| Formula | System | Functional | Mean distance from Al to 3 Se neighbours (for the defect's Al, 64-site cell, one k-point) [Å] | Net spin moment [μB] |
|---|---|---|---|---|
| cubic ZnSe | In–Al defect pair (In_{Zn}–Al_{Zn}), charge 0, Cs symmetry | r2SCAN | 2.452 | 0 |